compound & symmetry & system & method & remark & result \\
\hline
Si(CH3)2(OH)–OSi(OH)3 + HF·H3O⁺ (aqueous Si–O cleavage, low-k OSG cluster model) & - & with 3 extra waters treated explicitly, 1 mol L⁻¹ preassembled etchant, direct pathway involving no adduct & ωB97M-V/C-PCM//B3LYP-D4 & this method missed its lab check; the change with temperature is unreliable & log10 of the per-bond transition state theory rate in s⁻¹ at 80 °C with 1 M preformed etchant complex -0.8 \\
(110) surface of germanium with one F atop every top-layer Ge atom & - & etch step (*Ge)(*GeF)2GeF + F(g) → (*Ge)(*GeF)GeF2 + *GeF• (F• breaking the Ge-Ge chain bond), 1.36 nm² surface cell & r2SCAN+rVV10 & - & ZPE correction to the reaction energy (separated reactants → product) 0.04 eV \\
hydroxyl-covered (0001) plane of α-phase Al2O3 with 15.3 × 10¹⁴ bridging OH groups per cm² & - & ordered monolayer of the aminosilane C15H33NSi (O-H* + R-SiMe2(NMe2) → O-SiMe2R* + HNMe2, R = undec-10-enyl), 2.56 molecules per square nanometre, with 2 in the computational cell & optB88-vdW on rev-vdW-DF2 geometries & not checked against measurements & energy change per molecule on reaction of the gas with the uncoated surface (negative if energy is released) -1.37 eV \\
cubic yttrium(III) oxide & Ia-3, #206 & nearest-neighbor Ge_Y–Ge_Y pair, charge +2, on the Y site with 6 O at 2.25 to 2.33 Å, atom: O with 1 Ge at 1.82 Å and 3 Y at 2.44 to 2.58 Å, 1.8 Å from the defect & r2SCAN & - & O Bader charge q (ground state) -1.39 e; Bader charge difference Δq of O (defective minus pristine crystal) 0.08 e \\
4H-SiC(0001), with one OH on each top Si atom & - & ordered monolayer of the silanetriol C12H12O3Si (O-H* + R-Si(OH)3 → O-Si(OH)2R* + H2O, R = biphenyl-4-yl) & BEEF-vdW on rev-vdW-DF2 geometries & this kind of calculation missed its lab check; on the hexagonally stacked one of this polytype's two terraces; the silanes aren't cross-linked; at one density or more, a packing that reacted further is lower, so the layer may not last & optimal packing density among 3.49, 4.07 and 4.88 (lowest energy per molecule) 3.49 molecules/nm² \\
bare W(110) & - & band of the C-C stretch of CH bonded to two C and Ru (the lower in wavenumber of 2 such; one mode per cell) at the reacting site after the step RuCp2 → Ru(C5H5)* + C5H5*, 1.1 nm² cell & rev-vdW-DF2 & the product may have lower forms & average length of the stretching bonds 1.429 angstrom \\
a-InGaZnO4 & - & reaction In-O + HF → In-F + H-O of one molecule with one In-O bond, typical In–O bond of 2.26 Å, with 6 O around the attacked In and 2 Zn plus 2 In on the leaving O, at angles of 90°, 99° and 132° to the bond, after reaction & r2SCAN+rVV10 & a learned potential made the glass; other bonds change too; the molecule falls apart with no barrier & Bader charge on In at the site of attack 1.96 e; AIM charge on the departing oxygen atom -1.29 e; AIM charge on the fluorine atom from the reactant molecule -0.79 e; net Bader charge on the transferring H 0.63 e \\
gaseous Mn(iPr-amd)2 & - & name: bis(N,N'-diisopropylacetamidinato)manganese & binary-encounter-Bethe (BEB) theory on Hartree-Fock orbitals with an ωB97M-V threshold & not checked against measurements; its ionization threshold is unsure & k_ion (Maxwellian electrons, kBT = 2 eV) 1.8e-15 m³/s; k_ion (Maxwellian electrons, kBT = 3 eV) 1.1e-14 m³/s; k_ion (Maxwellian electrons, kBT = 5 eV) 6.5e-14 m³/s; k_ion (Maxwellian electrons, kBT = 10 eV) 3.4e-13 m³/s \\
β-trisilicon tetranitride & - & Se_N, q = +2, S = 1/2, 3-fold coordinated N site with a mean Si–N distance of 1.73 Å, approximate C_3h symmetry & PBEsol on HSE06 geometries & - & total spin population on the N atoms 0.52 electrons; total spin population on the Se atoms 0.45 electrons; total spin population on the Si atoms 0.03 electrons \\
Si–O bond cleavage in Si(OSiH3)2F-OSiH3 (a cluster model of SiO2) by F⁻ in aqueous solution & - & 3 extra explicit H2O, [etchant] = 1 M, associative pathway & LC-ωPBE-D3(BJ)/SMD//B3LYP-D4 & this method missed its lab check; the change with temperature is unreliable; rough, as its top isn't a saddle & log10(k_Eyring/s⁻¹) per bond at 80 °C with 1 mol/L etchant -1.2 \\
HfZrO4 & Pc & N on O's site next to Y on Hf's site, polar orthorhombic phase, Hf and Zr in alternate (001) planes, charge +3, spin 1/2, on the O site with 2 Hf and 1 Zr at a mean 2.11 Å, about C1 symmetry, nucleus: Y with 7 O at 2.09 to 2.77 Å and 1 N at 2.34 Å, part of the defect, 2.34 Å from the atom with the most spin & HSE06 & the isotropic part lacks core polarization & ⁸⁹Y isotropic hyperfine coupling constant -3.63 MHz; ⁸⁹Y dipolar hyperfine coupling constant T (A∥ = A_iso + 2T) -3.18 MHz \\
single tungsten adatom on the (111) surface of copper with quarter-monolayer nitrogen coverage & - & - & r2SCAN+rVV10 & not checked against measurements; a lower route may have been missed; the adatom is metastable, as it's lower once it enters or rearranges the surface; it may sink or react before it hops; the added element's arrangement is assumed & lowest hopping diffusion barrier 4.299 eV \\
non-crystalline Ga-Zn oxide of metal composition Ga:Zn = 1:1 & - & Zn atom (neighbours O at 1.93, 1.93 and 2.06 Å; H at 1.74 Å; nearest metal Zn at 2.76 Å; 1.74 Å from the defect) at interstitial H (charge -1; as H on metal; nearest metals Zn at 1.7 Å, Zn at 1.8 Å, Zn at 2.3 Å, Zn at 2.4 Å and Zn at 2.7 Å) & HSE06 ΔSCF on r2SCAN geometries & not checked against measurements; a learned potential made the glass; usually not the lowest form at this charge; includes a lasting rearrangement of the glass; without the cell's charged background, about 0.2 eV higher per unit of positive charge & EB(Zn 2p) − ⟨EB(Zn 2p, defect-free film)⟩ 0.03 eV \\
α-quartz silicon(IV) oxide & - & Bi_Si, charge 0, spin 1/2, about C1 symmetry, nucleus: O with 1 Si at 1.60 Å and 1 Bi at 2.02 Å, 3.15 Å from the atom with the most spin & r2SCAN on HSE06 geometries & in a test radical the isotropic part was over 25% off the all-electron value & isotropic part of the ¹⁷O hyperfine tensor -55.3 MHz; ¹⁷O dipolar hyperfine coupling T (A∥ = a_iso + 2T) -11.3 MHz \\
reaction of H3O⁺(aq) with the SiGe model cluster Si(GeH3)2(OH)-GeH3 that hydrolyzes the Si–Ge bond & - & 3 additional explicit water molecules, 1 M etchant, direct pathway without adduct formation & PBE0-D3(BJ)/SMD//B3LYP-D4 & this method missed its lab check; probably too high, as the hydronium must stay beside the bond & relative Gibbs energy of the pre-reactive complex (25 °C, separated reactants as zero) 23.7 kJ/mol; G(TS1) − G(separated reactants) at 25 °C (forming Si–O and breaking Si–Ge with H transfer) 140.3 kJ/mol; intermediate free energy referenced to the free reactants (bond broken, entering group bonded to the centre, 25 °C) 120.3 kJ/mol; TS2 free energy vs. free reactants (3 H transfers, 25 °C) 120.5 kJ/mol; Gibbs free energy change from the separated reactants to the product complex at 25 °C -25.4 kJ/mol \\
gaseous S(NEtMe)2 & - & name: bis(ethylmethylamido)sulfur & binary-encounter-Bethe (BEB) theory on G0W0 levels//ωB97X-D3(BJ) & not checked against measurements & total electron impact ionisation cross-section at 10 eV 0.657 Å²; total electron impact ionisation cross-section at 12 eV 1.68 Å²; total electron impact ionisation cross-section at 15 eV 4.24 Å²; total electron impact ionisation cross-section at 20 eV 10.1 Å²; total electron impact ionisation cross-section at 30 eV 18.7 Å²; total electron impact ionisation cross-section at 50 eV 25.6 Å² \\